{"formula": "Y(OH)2I", "sg": "P21/m", "xc": "HSE06", "calculated layer band gap [eV]": 3.57}
{"formula": "GaSCl", "sg": "Pmn2₁", "xc": "r2SCAN+rVV10", "calculated layer band gap [eV]": 3.83}
{"formula": "Ba₂NiZn", "sg": "R3m", "xc": "r2SCAN+rVV10", "calculated layer band gap [eV]": 0.00}
{"formula": "ZnSb₂F₁₂", "sg": "P1̄", "xc": "r2SCAN+rVV10", "calculated layer band gap [eV]": 5.28, "calculated layer least direct gap [eV]": 5.33, "calculated layer band gap with spin-orbit coupling [eV]": 5.29}
{"formula": "VO(PO4)", "sg": "P4/n", "xc": "HSE06", "calculated layer band gap [eV]": 4.03}
{"formula": "Ga₂SeS", "sg": "P3̄m1", "xc": "HSE06", "calculated layer band gap [eV]": 3.11}
{"formula": "C2H6BaN4O5", "sg": "P21/c", "xc": "r2SCAN+rVV10", "calculated layer band gap [eV]": 4.82, "calculated layer least direct gap [eV]": 4.88}
{"formula": "RhV₃Te₈", "sg": "C2/m", "xc": "r2SCAN+rVV10", "calculated layer band gap [eV]": 0.00}
{"formula": "TlSrSeCl", "sg": "R3m", "xc": "r2SCAN+rVV10", "calculated layer band gap [eV]": 3.09, "calculated layer least direct gap [eV]": 3.15}
{"formula": "TiSiTe", "sg": "P4/nmm", "xc": "r2SCAN+rVV10", "calculated layer band gap [eV]": 0.00}
{"formula": "MnTa₂S₆", "sg": "C2/m", "xc": "HSE06", "calculated layer band gap [eV]": 0.57}
{"formula": "GeO", "sg": "Pmn21", "xc": "HSE06", "calculated layer band gap [eV]": 3.83}
{"formula": "RhSnTe₄", "sg": "C2/m", "xc": "r2SCAN+rVV10", "calculated layer band gap [eV]": 0.00}
{"formula": "C4H9CuNO3", "sg": "P21/c", "xc": "HSE06", "calculated layer band gap [eV]": 4.15}
{"formula": "AuAlTe₂", "sg": "Ibam", "xc": "HSE06", "calculated layer band gap [eV]": 2.35}
{"formula": "LaHBrCl", "sg": "R3m", "xc": "HSE06", "calculated layer band gap [eV]": 5.44}
{"formula": "ThIBr3", "sg": "C2/m", "xc": "HSE06", "calculated layer band gap [eV]": 4.06}
{"formula": "GeS", "sg": "Cmcm", "xc": "r2SCAN+rVV10", "calculated layer band gap [eV]": 1.55}
{"formula": "CuTeSe", "sg": "Pnma", "xc": "r2SCAN+rVV10", "calculated layer band gap [eV]": 0.00}
{"formula": "MgCl₂", "sg": "P3̄m1", "xc": "HSE06", "calculated layer band gap [eV]": 7.50}
{"formula": "Cu3Zn(OH)6Cl2", "sg": "P-3m1", "xc": "r2SCAN+rVV10", "calculated layer band gap [eV]": 0.95, "calculated layer least direct gap within one spin [eV]": 1.03}
{"formula": "AgHI₂", "sg": "Pccm", "xc": "r2SCAN+rVV10", "calculated layer band gap [eV]": 3.47, "calculated layer band gap with spin-orbit coupling [eV]": 3.31}
{"formula": "PuSnBr₆", "sg": "C2/m", "xc": "r2SCAN+rVV10", "calculated layer band gap [eV]": 0.15, "calculated layer least direct gap [eV]": 0.17}
{"formula": "SnSe", "sg": "Pnma", "xc": "HSE06", "calculated layer band gap [eV]": 1.65}
{"formula": "CdCl₂", "sg": "P3̄m1", "xc": "HSE06", "calculated layer band gap [eV]": 5.45}
{"formula": "Sr3Cu2O4Br2", "sg": "I4/mmm", "xc": "HSE06", "calculated layer band gap [eV]": 2.46}
{"formula": "V₅S₈", "sg": "P312", "xc": "r2SCAN+rVV10", "calculated layer band gap [eV]": 0.00}
{"formula": "Cu2Ga2Se7Cl8", "sg": "C2/c", "xc": "HSE06", "calculated layer band gap [eV]": 2.74}
{"formula": "Zr2TeS3", "sg": "C2/m", "xc": "HSE06", "calculated layer band gap [eV]": 0.56}
{"formula": "ZrSn₂F₈", "sg": "C2/m", "xc": "HSE06", "calculated layer band gap [eV]": 5.66}
{"formula": "Ge₂P₂Se₆", "sg": "Pc", "xc": "HSE06", "calculated layer band gap [eV]": 2.53}
{"formula": "TaTe₂", "sg": "R3m", "xc": "HSE06", "calculated layer band gap [eV]": 0.57}